DFT results

the PbHf$_{0.25}$Ti$_{0.75}$O$_{3}$/Ba$_{0.5}$Pb$_{0.5}$SnO$_{3}$ heterojunction, coherently strained to (001)-oriented KTaO$_{3}$ was studied in a dielectric-dependent hybrid+SOC, where its E$_{v}$(PbHf$_{0.25}$Ti$_{0.75}$O$_{3}$) - E$_{v}$(Ba$_{0.5}$Pb$_{0.5}$SnO$_{3}$) equals 0.719 eV, its calculated E$_{g}$(PbHf$_{0.25}$Ti$_{0.75}$O$_{3}$) equals 2.499 eV and its calculated E$_{g}$(Ba$_{0.5}$Pb$_{0.5}$SnO$_{3}$) equals 3.159 eV. Within a dielectric-dependent hybrid+SOC, the β-Al$_{0.5}$In$_{0.5}$GaO$_{3}$/β-Ga$_{2}$O$_{3}$ heterojunction, coherently strained to (010)-oriented β-Al$_{0.5}$In$_{0.5}$GaO$_{3}$ (remark: this method failed a lab check: barrier for holes) is found to have an E$_{v}$(β-Al$_{0.5}$In$_{0.5}$GaO$_{3}$) - E$_{v}$(β-Ga$_{2}$O$_{3}$) of 0.131 eV. the PbHf$_{0.25}$Ti$_{0.75}$O$_{3}$/Ba$_{0.5}$Sr$_{0.5}$Zr$_{0.25}$Ti$_{0.75}$O$_{3}$ heterojunction, coherently strained to (001)-oriented SrTiO$_{3}$ was studied in a dielectric-dependent hybrid+SOC, where its E$_{v}$(PbHf$_{0.25}$Ti$_{0.75}$O$_{3}$) - E$_{v}$(Ba$_{0.5}$Sr$_{0.5}$Zr$_{0.25}$Ti$_{0.75}$O$_{3}$) equals 1.212 eV, its calculated E$_{g}$(PbHf$_{0.25}$Ti$_{0.75}$O$_{3}$) equals 2.447 eV and its calculated E$_{g}$(Ba$_{0.5}$Sr$_{0.5}$Zr$_{0.25}$Ti$_{0.75}$O$_{3}$) equals 3.615 eV. In0.0625Al0.0625Ga0.875N/GaN on GaN(0001) was studied in HSE06+SOC (remark: this method failed a lab check: barrier for holes), where its E$_{v}$(In$_{0.0625}$Al$_{0.0625}$Ga$_{0.875}$N) - E$_{v}$(GaN) equals 0.056 eV. the β-(Al0.375Ga0.625)2O3/β-(Al0.625Ga0.375)2O3 heterojunction, coherently strained to (010)-oriented β-(Al0.375Ga0.625)2O3 was studied in a dielectric-dependent hybrid+SOC (remark: this method failed a lab check: barrier for holes), where its E$_{v}$(β-(Al0.375Ga0.625)2O3) - E$_{v}$(β-(Al0.625Ga0.375)2O3) equals 0.078 eV. the PbTiO$_{3}$/Ba$_{0.5}$Pb$_{0.5}$TiO$_{3}$ heterojunction, coherently strained to (001)-oriented PbTiO$_{3}$ was studied in a dielectric-dependent hybrid+SOC, where its E$_{v}$(PbTiO$_{3}$) - E$_{v}$(Ba$_{0.5}$Pb$_{0.5}$TiO$_{3}$) equals 0.102 eV, its calculated E$_{g}$(PbTiO$_{3}$) equals 2.467 eV and its calculated E$_{g}$(Ba$_{0.5}$Pb$_{0.5}$TiO$_{3}$) equals 2.518 eV. the KNbO$_{3}$/BiGa$_{0.25}$Sc$_{0.75}$O$_{3}$ heterojunction, coherently strained to (001)-oriented SrTiO$_{3}$ was studied in a dielectric-dependent hybrid+SOC, where its E$_{v}$(KNbO$_{3}$) - E$_{v}$(BiGa$_{0.25}$Sc$_{0.75}$O$_{3}$) equals -0.966 eV, its calculated E$_{g}$(KNbO$_{3}$) equals 2.983 eV and its calculated E$_{g}$(BiGa$_{0.25}$Sc$_{0.75}$O$_{3}$) equals 3.510 eV. CaHf0.25Sn0.75O3/SrSnO3 on CaHf0.25Sn0.75O3(001) was studied in a dielectric-dependent hybrid+SOC, where its E$_{v}$(CaHf$_{0.25}$Sn$_{0.75}$O$_{3}$) - E$_{v}$(SrSnO$_{3}$) equals 0.033 eV, its calculated E$_{g}$(CaHf$_{0.25}$Sn$_{0.75}$O$_{3}$) equals 5.684 eV and its calculated E$_{g}$(SrSnO$_{3}$) equals 4.491 eV. the K$_{0.5}$Ag$_{0.5}$TaO$_{3}$/KTaO$_{3}$ heterojunction, coherently strained to (001)-oriented K$_{0.5}$Ag$_{0.5}$TaO$_{3}$ was studied in a dielectric-dependent hybrid+SOC, where its E$_{v}$(K$_{0.5}$Ag$_{0.5}$TaO$_{3}$) - E$_{v}$(KTaO$_{3}$) equals 0.307 eV, its calculated E$_{g}$(K$_{0.5}$Ag$_{0.5}$TaO$_{3}$) equals 3.584 eV and its calculated E$_{g}$(KTaO$_{3}$) equals 3.808 eV. ZnSe0.375Te0.625/InP on InP(110) was studied in HSE06+SOC, where its E$_{v}$(ZnSe$_{0.375}$Te$_{0.625}$) - E$_{v}$(InP) equals 0.187 eV, its calculated E$_{g}$(ZnSe$_{0.375}$Te$_{0.625}$) equals 1.838 eV and its calculated E$_{g}$(InP) equals 1.384 eV. Within a dielectric-dependent hybrid+SOC, the BiScO$_{3}$/PbTiO$_{3}$ heterojunction, coherently strained to (001)-oriented PbTiO$_{3}$ is found to have an E$_{v}$(BiScO$_{3}$) - E$_{v}$(PbTiO$_{3}$) of -0.007 eV, a calculated E$_{g}$(BiScO$_{3}$) of 3.612 eV and a calculated E$_{g}$(PbTiO$_{3}$) of 2.467 eV. Within a dielectric-dependent hybrid+SOC, the β-(Al0.75In0.25)2O3/β-(In0.125Ga0.875)2O3 heterojunction, coherently strained to (001)-oriented β-(Al0.75In0.25)2O3 (remark: this method failed a lab check: barrier for holes) is found to have an E$_{v}$(β-(Al0.75In0.25)2O3) - E$_{v}$(β-(In0.125Ga0.875)2O3) of -0.295 eV.